crystal; symmetry; system; functional; remark; result
Cs6Zn2O5; Cm, no. 8; -; r2SCAN+rVV10; -; formation energy per atom -1.43 eV/atom
V8O7; Fm-3m; -; r²SCAN; -; formation energy per atom -2.07 eV/atom
Ag2CdGeS4(230) surface; Pmn21, no. 31; -; r2SCAN+rVV10; perhaps lowered by a distortion; surface formation energy 0.43 J/m2
Be31InPTe31; P1; -; HSE; -; formation energy per atom -0.48 eV/atom
tetragonal ZnF2; -; -; r2SCAN+rVV10; -; magnetic moment 0.00 μB per atom
KNb2W13Bi2; P4/nmm, no. 129; NM calculation; r2SCAN+rVV10; -; formation energy per atom 0.01 eV/atom
RhV3S4; C2/m; -; HSE; -; calculated bandgap energy 0.24 eV
NiIrSn2(011) surface; Pnnm, no. 58; NM calculation; r2SCAN+rVV10; -; surface formation energy 1.56 J/m2
Ni3InSnS2; R-3m, no. 166; -; r²SCAN; -; "G 42 GPa; Young's modulus (Y) 109 GPa"
LiGeSi3As4; P2/m, no. 10; -; r2SCAN+rVV10; -; formation energy per atom -0.19 eV/atom
La3O4I; P4/mmm, no. 123; -; r²SCAN; -; volume 21.1 Å^3/atom
Rb2CuNbTe4; Fddd, no. 70; neutral copper vacancy (VCu), Cu-rich chemical potentials; r2SCAN+rVV10; -; defect formation enthalpy ΔH_f 1.10 eV
KNaSr4Ti4Ta2N12; P4/nmm; -; r²SCAN; -; formation energy per atom -1.41 eV/atom
SnBr2F2; I4/mmm, no. 139; -; HSE; -; "calculated minimum direct band gap 2.59 eV; calculated fundamental gap including spin–orbit effects 2.43 eV"
Sc3HfN; P63/mmc, no. 194; -; r²SCAN; -; formation energy per atom -0.85 eV/atom
CsTi30Ga9C18O6; P-62m, no. 189; -; r²SCAN; -; volume 13.1 Å^3/atom
La2PtGe(012) surface; P21/m, no. 11; -; r²SCAN; -; surface formation energy 0.83 J/m2
CaNd2Ga2O7; Cc, no. 9; -; r²SCAN; -; "calculated density 6.59 g/cm3; energy relative to competing phases 37 meV atom⁻¹"
ZnB4O7; Cmcm, no. 63; -; r²SCAN; -; bulk modulus B 237 GPa
Zr2VAl3; Cmcm; (201) surface; r²SCAN; -; surface formation energy 2.00 J/m2
CaY2V2Si3O12; I41/acd, no. 142; -; r²SCAN; -; magnetic moment 0.00 μB per atom
MnZrO4; P2/c; neutral O vacancy; r²SCAN; -; vacancy-induced change in total magnetic moment 0.00 Bohr magnetons
Hg10TiGe4Te20; I-4; (121) surface; r2SCAN+rVV10; -; surface formation energy 0.37 J/m2
ordered NaHf0.75Ti2.25N4(101) surface; P1, no. 1; -; r²SCAN; -; surface formation energy 1.17 J/m2